DFT results

compound & symmetry & system & functional & computed direct band gap [eV] \\
\hline
RbNa4I5 & C2/m & (010) surface, 9.3 Å film & HSE03 & 4.005 \\